Calculated properties

crystal, symmetry, case, theory, calculated electronic band gap [eV]
MgRhCoSi, "F-43m, no. 216", "(110) facet, 8.2 Å thick", r2SCAN+rVV10, 0.00
Hf3Zn2, "P4/mmm, no. 123", -, HSE06 hybrid DFT, 0.00
MgAg8Sn2, "C2/m, no. 12", -, HSEsol, 0.00
Sc3Ru2Co, "P4/mmm, no. 123", "(110) facet, 8.9 Å thick", r2SCAN+rVV10, 0.00